Simulation summary

LDA predicts that the (051) surface of Zr5In7Al5Sn3 (space group F222) has a surface energy of 1.25 J/m².
r²SCAN predicts that Re2V(001) (space group #139) has a surface energy of 3.62 J/m².
r2SCAN+rVV10 predicts that the (0001) surface of In3W4Se11 (space group P3) has a surface energy of 0.20 J/m².
r²SCAN predicts that Al2CuLi6(12-32) (space group #166) has a surface energy of 0.80 J/m².
r²SCAN gives the (101) surface of Na2ZnTiS4 (space group I-4) a surface energy of 0.41 J/m².
r²SCAN gives the (011) surface of Bi8In3IrTa3SbO28 (space group P1) (remark: may be polar) a surface energy of 0.83 J/m².
r2SCAN+rVV10 gives Bi2InBa2F(011) (space group #19) a surface energy of 0.61 J/m².
RPBE predicts that Bi4GaIn3(221) (space group #215) has a surface energy of 0.17 J/m².
r²SCAN predicts that Ta2Ti2NaN5(010) (space group #12) has a surface energy of 1.07 J/m².
r²SCAN gives Hf2SrBaO6(110) (space group #123) a surface energy of 1.44 J/m².
r2SCAN+rVV10 predicts that Sn2Cd2SbAs3(20-1) (space group #5) has a surface energy of 0.70 J/m².
r²SCAN gives the (110) surface of Li2O (space group P42/mnm) a surface energy of 0.76 J/m².
r²SCAN predicts that ZrCaSb2(10-10) (space group #164) has a surface energy of 0.74 J/m².
r²SCAN predicts that Ta3C(10-14) (space group #166) has a surface energy of 2.57 J/m².
r2SCAN+rVV10 predicts that the (310) surface of Ac4Si3 (space group I-43d) has a surface energy of 1.09 J/m².
r²SCAN gives Al5P3Te3(10-10) (space group #173) a surface energy of 0.33 J/m².
r²SCAN gives GaTa3N(130) (space group #63) a surface energy of 1.72 J/m².
r2SCAN+U gives the (11-20) surface of BeNiAl4O8 (space group P63mc) a surface energy of 1.87 J/m².
r²SCAN predicts that SnHfBa2O6(201) (space group #123) (remark: may be polar) has a surface energy of 1.39 J/m².
r²SCAN gives half-Heusler PtTiGe(100) (space group #216) a surface energy of 2.17 J/m².
r²SCAN predicts that Pt4Y3(10-10) (space group #148) has a surface energy of 1.30 J/m².
r²SCAN gives Nd6O7Se2(11-3) (space group #10) (remark: perhaps lowered by a distortion) a surface energy of 0.64 J/m².
r2SCAN+rVV10 predicts that the (210) surface of RuTeSe (space group P213) (remark: may be polar) has a surface energy of 1.48 J/m².
r2SCAN+rVV10 predicts that SnZn2Rh4Ge(111) (space group #123) has a surface energy of 1.87 J/m².
r²SCAN gives Al2Mg25O28(10-14) (space group #166) (remark: may be polar) a surface energy of 1.76 J/m².
r²SCAN predicts that the (0001) surface of Pb2La15Ga2Al13O48 (space group R3) (remark: may be polar) has a surface energy of 1.58 J/m².
r²SCAN gives BeRb2SiO4(331) (space group #216) a surface energy of 0.53 J/m².
r2SCAN+rVV10 predicts that the (010) surface of Al2SbAs (space group Pmn21) has a surface energy of 0.77 J/m².
r²SCAN predicts that Al7GaLa7TlO24(11-23) (space group #146) has a surface energy of 1.48 J/m².
r²SCAN gives Ge2SiO6(100) (space group #136) a surface energy of 1.20 J/m².
r²SCAN predicts that Nb2HgBa3O9(01-11) (space group #164) (remark: perhaps lowered by a distortion) has a surface energy of 0.80 J/m².
r²SCAN gives Al5Ir5Os5Ti2ZrHf2(301) (space group #5) a surface energy of 2.84 J/m².